Simulation summary

SevenNet-l3i5 (machine-learned potential) run on AlGa3As2Sb2 [#8] finished: bulk modulus = 49 GPa